Relaxed structures from a DFT study of S on Zn's site at the Zn core of the 30° Shockley partial in ZnS (F-43m)

They can include metastable forms and reference structures, such as a clean host or a free molecule. Learned potentials proposed many of the starting structures, and made any amorphous part.

The defect in the perfect supercell (S289Zn287, charge -2), relaxed in r2SCAN:
576
Lattice="19.8046 -18.672 0 19.8046 18.672 0 0 0 15.2456" pbc="T T T"
S 24.205 -10.113 -0.001
S 19.796 -7.01 -0.001
S 26.37 -6.994 0.013
Zn 22 -6.228 0.001
S 21.998 -3.892 0.002
S 28.583 -3.874 0.016
Zn 17.605 -3.12 -0.001
Zn 24.207 -3.115 0.004
S 24.2 -0.776 0.002
S 30.786 -0.747 0.011
Zn 26.408 0 0.003
S 26.401 2.341 -0.001
S 13.367 11.554 1.135
S 16.551 11.676 1.849
Zn 18.699 -15.574 1.899
S 18.705 -13.235 1.901
S 25.315 -13.219 1.901
Zn 14.304 -12.457 1.9
Zn 20.907 -12.455 1.901
S 14.304 -10.119 1.901
S 20.902 -10.121 1.903
S 27.518 -10.095 1.901
Zn 9.904 -9.335 1.899
Zn 16.505 -9.344 1.901
Zn 23.109 -9.337 1.902
Zn 29.743 -9.282 1.89
S 9.907 -6.999 1.899
S 16.5 -7.009 1.902
S 23.083 -7.004 1.911
Zn 12.106 -6.224 1.901
Zn 18.702 -6.232 1.904
Zn 25.291 -6.221 1.909
S 5.507 -3.883 1.9
S 12.103 -3.891 1.902
S 18.701 -3.899 1.904
S 25.29 -3.884 1.918
Zn 34.071 -3.165 1.888
Zn 7.704 -3.104 1.9
Zn 14.304 -3.113 1.903
Zn 20.904 -3.116 1.906
Zn 27.504 -3.111 1.908
S 1.101 -0.779 1.899
S 7.705 -0.772 1.901
S 14.303 -0.783 1.902
S 20.902 -0.782 1.903
S 27.493 -0.766 1.916
S 34.095 -0.796 1.899
Zn 3.297 0.002 1.899
Zn 9.905 0.012 1.901
Zn 16.507 -0.008 1.903
Zn 23.105 0 1.905
Zn 29.697 0.012 1.907
Zn 36.289 -0.026 1.894
S 3.306 2.336 1.901
S 9.905 2.34 1.901
S 16.51 2.317 1.901
S 23.103 2.335 1.9
S 36.306 2.321 1.9
S 29.697 2.355 1.908
Zn 5.507 3.123 1.9
Zn 12.107 3.131 1.898
Zn 18.704 3.114 1.898
Zn 25.304 3.115 1.902
Zn 31.906 3.106 1.899
S 18.709 5.441 1.891
S 31.907 5.448 1.901
S 12.113 5.452 1.896
S 25.306 5.452 1.897
Zn 14.33 6.221 1.895
Zn 20.901 6.229 1.894
Zn 27.504 6.23 1.899
Zn 7.717 6.252 1.896
S 14.316 8.512 1.853
S 20.913 8.559 1.889
S 27.509 8.566 1.897
Zn 23.104 9.341 1.894
Zn 16.483 9.352 1.874
S 23.124 11.674 1.898
Zn 18.716 12.428 1.892
Zn 25.314 12.455 1.899
S 18.706 14.774 1.893
Zn 20.892 15.555 1.895
S 29.548 -6.961 1.964
S 31.817 -3.754 1.962
Zn 31.617 -6.019 2.245
Zn 13.221 9.38 3.743
Zn 15.367 12.417 3.739
S 19.804 -16.346 3.806
Zn 22.003 -15.564 3.806
S 15.404 -13.233 3.806
S 22.008 -13.23 3.807
Zn 17.605 -12.459 3.806
Zn 24.212 -12.445 3.806
S 11.004 -10.112 3.805
S 17.603 -10.122 3.808
S 24.203 -10.114 3.81
Zn 13.205 -9.341 3.806
Zn 19.806 -9.345 3.809
Zn 26.415 -9.33 3.805
S 13.204 -7.005 3.806
S 19.793 -7.011 3.811
S 26.335 -6.999 3.845
Zn 8.809 -6.218 3.805
Zn 15.404 -6.229 3.808
Zn 21.995 -6.227 3.815
S 8.806 -3.885 3.806
S 15.402 -3.896 3.808
S 21.994 -3.892 3.815
S 28.564 -3.86 3.849
S 35.187 -3.904 3.801
Zn 4.397 -3.107 3.804
Zn 11.005 -3.106 3.807
Zn 17.605 -3.12 3.809
Zn 24.2 -3.111 3.819
S 4.404 -0.773 3.806
S 11.004 -0.775 3.807
S 17.606 -0.79 3.807
S 24.197 -0.774 3.815
S 37.401 -0.791 3.803
S 30.779 -0.713 3.842
Zn 6.602 0.011 3.806
Zn 13.205 0.007 3.807
Zn 19.805 -0.002 3.808
Zn 26.401 0.005 3.817
Zn 33.004 -0.012 3.803
S 6.607 2.342 3.807
S 13.204 2.334 3.805
S 19.807 2.328 3.802
S 26.4 2.344 3.811
S 33.005 2.334 3.808
Zn 8.809 3.133 3.805
Zn 15.41 3.106 3.806
Zn 22.004 3.114 3.804
Zn 28.601 3.122 3.811
Zn 35.206 3.099 3.804
S 15.417 5.425 3.806
S 22.009 5.446 3.798
S 8.811 5.461 3.805
S 28.604 5.459 3.806
Zn 17.604 6.232 3.795
Zn 24.205 6.229 3.802
Zn 30.808 6.222 3.806
Zn 11.018 6.258 3.795
S 11.01 8.584 3.803
S 17.61 8.556 3.784
S 24.213 8.562 3.798
Zn 19.798 9.337 3.793
Zn 26.407 9.343 3.802
S 19.83 11.668 3.803
S 26.418 11.677 3.803
Zn 22.013 12.45 3.802
S 22.008 14.786 3.802
Zn 17.579 15.535 3.793
Zn 19.791 18.659 3.804
Zn 28.519 -6.199 3.88
Zn 30.754 -3.039 3.88
S 13.16 11.7 4.037
Zn 18.7 -15.572 5.712
S 18.705 -13.234 5.713
S 25.312 -13.22 5.714
Zn 14.304 -12.457 5.712
Zn 20.907 -12.455 5.713
S 14.303 -10.119 5.712
S 20.903 -10.121 5.715
S 27.509 -10.101 5.717
Zn 9.905 -9.334 5.71
Zn 16.504 -9.345 5.713
Zn 23.109 -9.338 5.718
Zn 29.722 -9.311 5.716
S 9.909 -6.999 5.71
S 16.498 -7.01 5.714
S 23.073 -7.005 5.729
Zn 12.107 -6.223 5.712
Zn 18.699 -6.233 5.716
S 5.506 -3.883 5.71
S 12.104 -3.89 5.712
S 18.699 -3.9 5.715
S 25.279 -3.881 5.735
Zn 7.703 -3.103 5.711
Zn 14.305 -3.112 5.713
Zn 20.901 -3.116 5.719
Zn 34.09 -3.135 5.715
S 1.098 -0.781 5.71
S 7.705 -0.771 5.712
S 14.304 -0.782 5.712
S 20.901 -0.782 5.714
S 27.487 -0.757 5.733
S 34.098 -0.785 5.715
Zn 3.295 0 5.711
Zn 9.905 0.013 5.712
Zn 16.508 -0.009 5.712
Zn 23.101 0.002 5.718
Zn 29.687 0.029 5.749
Zn 36.297 -0.02 5.711
S 3.304 2.335 5.712
S 9.906 2.343 5.712
S 16.512 2.317 5.708
S 23.103 2.336 5.711
S 36.306 2.324 5.712
S 29.694 2.365 5.725
Zn 5.505 3.121 5.713
Zn 12.108 3.132 5.71
Zn 18.707 3.111 5.707
Zn 25.302 3.118 5.715
Zn 31.906 3.106 5.715
S 18.714 5.439 5.698
S 31.907 5.447 5.712
S 12.107 5.457 5.708
S 25.307 5.453 5.708
Zn 7.714 6.242 5.713
Zn 14.313 6.241 5.699
Zn 20.906 6.225 5.703
Zn 27.504 6.233 5.711
S 14.305 8.56 5.682
S 20.917 8.555 5.696
S 27.51 8.567 5.708
Zn 16.501 9.34 5.689
Zn 23.107 9.339 5.703
S 16.503 11.67 5.679
S 23.125 11.673 5.704
Zn 18.693 12.437 5.696
Zn 25.315 12.455 5.708
S 18.698 14.777 5.705
Zn 20.891 15.553 5.707
S 29.66 -6.979 5.762
Zn 25.271 -6.217 5.751
S 31.87 -3.854 5.761
Zn 27.483 -3.096 5.754
Zn 31.86 -6.191 5.88
S 19.806 -16.344 7.618
Zn 22.005 -15.562 7.618
S 15.403 -13.234 7.618
S 22.009 -13.228 7.619
Zn 17.604 -12.459 7.619
Zn 24.214 -12.442 7.621
S 11.004 -10.111 7.616
S 17.602 -10.123 7.619
S 24.207 -10.111 7.623
Zn 13.205 -9.341 7.618
Zn 19.805 -9.345 7.621
Zn 26.418 -9.325 7.631
S 13.203 -7.005 7.618
S 19.788 -7.011 7.624
S 26.378 -6.993 7.642
Zn 8.811 -6.217 7.615
Zn 15.403 -6.229 7.62
Zn 21.987 -6.225 7.633
S 8.806 -3.884 7.616
S 15.401 -3.897 7.619
S 21.989 -3.891 7.628
S 28.583 -3.873 7.648
S 35.197 -3.898 7.621
Zn 4.398 -3.108 7.615
Zn 11.005 -3.106 7.618
Zn 17.604 -3.123 7.621
Zn 24.192 -3.106 7.64
S 4.404 -0.773 7.616
S 11.004 -0.775 7.617
S 17.606 -0.793 7.616
S 24.191 -0.77 7.628
S 30.789 -0.755 7.64
S 37.404 -0.786 7.618
Zn 6.602 0.009 7.617
Zn 13.206 0.007 7.617
Zn 19.805 -0.004 7.62
Zn 26.394 0.011 7.639
Zn 33.001 -0.017 7.629
S 6.606 2.341 7.618
S 13.205 2.334 7.615
S 19.808 2.326 7.611
S 26.397 2.349 7.625
S 33.004 2.33 7.62
Zn 8.809 3.13 7.619
Zn 15.41 3.107 7.608
Zn 22.005 3.112 7.617
Zn 28.596 3.129 7.63
Zn 35.205 3.097 7.62
S 15.415 5.429 7.596
S 22.012 5.444 7.608
S 8.809 5.457 7.62
S 28.602 5.464 7.62
Zn 11.015 6.249 7.62
Zn 17.608 6.225 7.601
Zn 24.206 6.229 7.614
Zn 30.808 6.223 7.618
S 17.619 8.549 7.588
S 11.007 8.574 7.623
S 24.216 8.562 7.608
Zn 13.221 9.346 7.605
Zn 19.807 9.336 7.599
Zn 26.41 9.343 7.613
S 19.827 11.668 7.593
S 26.421 11.677 7.611
Zn 15.401 12.429 7.601
Zn 22.013 12.45 7.604
S 22.008 14.785 7.613
Zn 17.587 15.541 7.617
Zn 19.795 18.662 7.617
Zn 28.589 -6.215 7.684
Zn 30.792 -3.098 7.682
S 13.204 11.671 7.695
Zn 18.7 -15.572 9.524
S 18.706 -13.234 9.524
S 25.314 -13.22 9.526
Zn 14.304 -12.457 9.524
Zn 20.908 -12.453 9.526
S 14.303 -10.12 9.524
S 20.903 -10.12 9.526
S 27.516 -10.101 9.533
Zn 9.904 -9.334 9.522
Zn 16.504 -9.345 9.525
Zn 23.109 -9.335 9.53
S 9.908 -6.999 9.522
S 16.497 -7.01 9.526
S 23.084 -7.002 9.532
Zn 12.106 -6.224 9.524
Zn 18.698 -6.232 9.531
S 5.508 -3.882 9.52
S 12.103 -3.891 9.524
S 18.698 -3.899 9.528
S 25.287 -3.881 9.537
Zn 7.704 -3.104 9.522
Zn 14.304 -3.114 9.525
Zn 20.899 -3.114 9.534
S 1.103 -0.778 9.522
S 7.705 -0.772 9.523
S 14.303 -0.784 9.523
S 20.899 -0.781 9.528
S 27.49 -0.764 9.536
S 34.1 -0.791 9.53
Zn 3.298 0.002 9.523
Zn 9.905 0.01 9.524
Zn 16.508 -0.014 9.52
Zn 23.1 0.003 9.535
Zn 29.696 0.011 9.549
Zn 36.294 -0.022 9.529
S 3.306 2.336 9.524
S 9.906 2.338 9.524
S 16.513 2.311 9.508
S 23.101 2.338 9.526
S 36.307 2.324 9.524
S 29.696 2.354 9.529
Zn 5.506 3.122 9.525
Zn 12.108 3.126 9.524
Zn 18.708 3.107 9.516
Zn 25.301 3.119 9.531
Zn 31.904 3.105 9.528
S 12.108 5.448 9.524
S 18.717 5.433 9.503
S 31.906 5.447 9.523
S 25.305 5.455 9.523
Zn 7.716 6.246 9.531
Zn 14.318 6.215 9.505
Zn 20.908 6.224 9.512
Zn 27.503 6.234 9.526
S 14.329 8.524 9.485
S 20.923 8.554 9.501
S 27.509 8.569 9.521
Zn 16.508 9.335 9.496
Zn 23.112 9.34 9.512
S 16.547 11.66 9.481
S 23.132 11.673 9.504
Zn 18.72 12.44 9.502
Zn 25.32 12.456 9.515
S 18.707 14.779 9.521
Zn 20.897 15.556 9.521
Zn 29.736 -9.305 9.555
S 29.692 -6.982 9.564
Zn 25.292 -6.219 9.551
Zn 31.922 -6.233 9.629
S 31.884 -3.881 9.562
Zn 27.502 -3.109 9.565
Zn 34.089 -3.148 9.552
S 19.807 -16.343 11.429
Zn 22.005 -15.562 11.43
S 15.404 -13.233 11.429
S 22.009 -13.228 11.43
Zn 17.605 -12.458 11.43
Zn 24.214 -12.441 11.433
S 11.003 -10.113 11.428
S 17.603 -10.122 11.43
S 24.206 -10.112 11.432
Zn 13.204 -9.341 11.429
Zn 19.806 -9.343 11.432
Zn 26.419 -9.318 11.445
S 13.202 -7.006 11.43
S 19.794 -7.009 11.434
S 26.384 -6.992 11.437
Zn 8.808 -6.219 11.427
Zn 15.402 -6.229 11.432
Zn 21.998 -6.227 11.44
S 8.805 -3.886 11.428
S 15.401 -3.896 11.431
S 21.995 -3.891 11.438
S 28.593 -3.88 11.444
S 35.203 -3.912 11.443
Zn 4.402 -3.105 11.427
Zn 11.004 -3.108 11.43
Zn 17.603 -3.12 11.434
Zn 24.203 -3.112 11.447
S 4.406 -0.771 11.428
S 11.003 -0.778 11.43
S 17.604 -0.79 11.429
S 24.197 -0.773 11.438
S 30.79 -0.759 11.435
S 37.409 -0.789 11.43
Zn 6.604 0.01 11.429
Zn 13.204 0.001 11.43
Zn 19.803 -0.002 11.434
Zn 26.404 0.003 11.445
Zn 32.995 -0.019 11.443
S 6.607 2.34 11.43
S 13.204 2.327 11.428
S 19.804 2.329 11.426
S 26.399 2.344 11.434
S 33.005 2.333 11.43
Zn 8.809 3.13 11.43
Zn 15.414 3.084 11.415
Zn 22.002 3.115 11.431
Zn 28.602 3.12 11.436
Zn 35.204 3.097 11.432
S 15.428 5.397 11.394
S 22.007 5.447 11.423
S 8.813 5.454 11.432
S 28.603 5.458 11.43
Zn 17.611 6.216 11.409
Zn 24.203 6.23 11.428
Zn 30.807 6.222 11.43
Zn 11.018 6.265 11.435
S 17.636 8.537 11.387
S 11.023 8.573 11.445
S 24.212 8.564 11.422
Zn 19.815 9.335 11.407
Zn 26.407 9.344 11.427
Zn 13.247 9.38 11.4
S 13.244 11.644 11.414
S 19.862 11.666 11.39
S 26.417 11.678 11.424
Zn 15.379 12.395 11.394
Zn 22.037 12.453 11.411
S 22.015 14.788 11.425
Zn 17.574 15.534 11.433
Zn 19.795 18.661 11.429
Zn 28.631 -6.239 11.533
Zn 30.829 -3.128 11.531
S 16.626 11.64 13.246
Zn 18.702 -15.57 13.335
S 18.707 -13.232 13.335
S 25.312 -13.224 13.337
Zn 14.304 -12.457 13.335
Zn 20.909 -12.453 13.336
S 14.303 -10.119 13.335
S 20.904 -10.119 13.337
S 27.51 -10.11 13.338
Zn 9.903 -9.335 13.334
Zn 16.505 -9.344 13.336
Zn 23.111 -9.336 13.339
Zn 29.711 -9.211 13.332
S 9.906 -7 13.334
S 16.499 -7.009 13.337
S 23.089 -7.003 13.342
Zn 12.105 -6.224 13.335
Zn 18.701 -6.231 13.34
Zn 25.304 -6.228 13.344
S 5.508 -3.882 13.333
S 12.103 -3.892 13.336
S 18.7 -3.898 13.339
S 25.294 -3.887 13.347
Zn 33.993 -3.159 13.33
Zn 7.704 -3.104 13.334
Zn 14.303 -3.114 13.337
Zn 20.903 -3.115 13.343
Zn 27.515 -3.118 13.347
S 1.103 -0.777 13.334
S 7.705 -0.773 13.335
S 14.303 -0.785 13.336
S 20.901 -0.781 13.339
S 27.498 -0.768 13.345
S 34.107 -0.783 13.336
Zn 3.299 0.002 13.335
Zn 9.904 0.01 13.336
Zn 16.506 -0.011 13.336
Zn 23.104 0.001 13.344
Zn 29.708 0.003 13.342
Zn 36.293 -0.021 13.335
S 3.305 2.336 13.335
S 9.904 2.337 13.336
S 16.51 2.313 13.33
S 23.102 2.336 13.336
S 36.311 2.327 13.335
S 29.699 2.35 13.339
Zn 5.506 3.121 13.336
Zn 12.105 3.124 13.336
Zn 18.703 3.112 13.331
Zn 25.303 3.116 13.34
Zn 31.906 3.104 13.336
S 12.112 5.442 13.335
S 18.709 5.439 13.323
S 31.907 5.447 13.335
S 25.304 5.453 13.333
Zn 7.714 6.247 13.337
Zn 14.335 6.173 13.305
Zn 20.901 6.229 13.327
Zn 27.503 6.231 13.335
S 14.371 8.458 13.254
S 20.915 8.559 13.321
S 27.508 8.566 13.332
Zn 16.52 9.325 13.296
Zn 23.105 9.342 13.328
S 23.128 11.675 13.326
Zn 18.768 12.439 13.301
Zn 25.317 12.456 13.331
S 18.714 14.778 13.332
Zn 20.898 15.559 13.333
S 29.744 -6.953 13.358
S 31.874 -3.939 13.357
S 13.26 11.637 14.251
Zn 13.219 9.399 15.083
Zn 15.361 12.411 15.073
S 19.805 -16.347 15.241
Zn 22.003 -15.564 15.241
S 15.404 -13.232 15.241
S 22.008 -13.23 15.242
Zn 17.605 -12.458 15.241
Zn 24.213 -12.442 15.241
S 11.004 -10.113 15.239
S 17.603 -10.122 15.242
Zn 13.205 -9.341 15.24
Zn 19.807 -9.344 15.243
Zn 26.419 -9.319 15.234
S 13.203 -7.005 15.241
Zn 8.807 -6.219 15.24
Zn 15.403 -6.229 15.243
Zn 28.608 -6.227 15.167
S 8.805 -3.886 15.24
S 15.402 -3.896 15.243
S 35.176 -3.917 15.226
Zn 4.402 -3.105 15.239
Zn 11.004 -3.108 15.242
Zn 30.809 -3.112 15.166
S 4.407 -0.771 15.24
S 11.003 -0.777 15.242
S 17.605 -0.789 15.243
S 37.402 -0.799 15.239
Zn 6.605 0.012 15.241
Zn 13.204 0.003 15.242
Zn 19.804 -0.001 15.244
Zn 32.996 -0.02 15.232
S 6.61 2.343 15.241
S 13.205 2.328 15.241
S 19.804 2.33 15.238
S 33.005 2.333 15.242
Zn 8.812 3.138 15.241
Zn 15.411 3.096 15.238
Zn 22.002 3.115 15.241
Zn 28.603 3.118 15.243
Zn 35.204 3.098 15.239
S 15.419 5.41 15.232
S 22.006 5.448 15.234
S 8.821 5.463 15.241
S 28.604 5.457 15.24
Zn 17.602 6.229 15.229
Zn 24.202 6.229 15.238
Zn 30.807 6.222 15.24
Zn 11.028 6.282 15.236
S 11.016 8.6 15.228
S 17.618 8.55 15.222
S 24.21 8.563 15.235
Zn 19.801 9.34 15.227
Zn 26.405 9.342 15.238
S 19.846 11.671 15.23
S 26.416 11.677 15.238
Zn 22.024 12.452 15.235
S 22.015 14.788 15.238
Zn 17.56 15.519 15.234
Zn 19.788 18.656 15.239
